DFT results

| Crystal | Space group | Theory | V/N [Å^3/atom] |
|---|---|---|---|
| In₃AlAsSb₃ | Cm | GGA-PBEsol | 31.5 |